First-principles data

Q: What does HSE give for a titanium atom occupying a hafnium lattice site paired with interstitial oxygen in ferroelectric orthorhombic HfO<sub>2</sub> (charge -1, spin 1/2, about C1 symmetry, nucleus: O with 3 Hf at 2.06 to 2.15 Å, 2.44 Å from the atom with the most spin) (remark: this charge is never the stable one; the electron may be partly the host's own)?
A: The isotropic hyperfine interaction with the oxygen-17 nucleus is -7.59 MHz, the uniaxial hyperfine constant b of the oxygen-17 nucleus (A∥ = a + 2b) is -6.37 MHz, the ¹⁷O quadrupolar coupling constant C<sub>Q</sub> is 2.01 MHz, the η is 0.21, the net unpaired spin inside the atomic Voronoi polyhedron is 0.034 electrons and the net s-electron spin within the atom's projector augmented-wave sphere is 0.001 electrons.

Q: What does HSE give for a carbon atom occupying an oxygen lattice site paired with a germanium atom occupying an aluminum lattice site in α-Al<sub>2</sub>O<sub>3</sub> (charge 0, spin 1/2, about C1 symmetry, nucleus: O with 3 Al at 1.87 to 1.99 Å and 1 Ge at 2.03 Å, 2.76 Å from the atom with the most spin)?
A: The isotropic hyperfine interaction with the oxygen-17 nucleus is -7.15 MHz, the uniaxial hyperfine constant b of the oxygen-17 nucleus (A∥ = a + 2b) is -3.49 MHz, the ¹⁷O quadrupolar coupling constant C<sub>Q</sub> is 2.96 MHz, the η is 0.37, the net unpaired spin inside the atomic Voronoi polyhedron is 0.020 electrons and the net s-electron spin within the atom's projector augmented-wave sphere is 0.001 electrons.